compound; space group; functional; volume [Å³ per atom]
cubic Ce3HfO8; Pm-3m, no. 221; r2SCAN; 12.7
rhombohedral InGa2Ge3; R3m, no. 160; r2SCAN; 22.9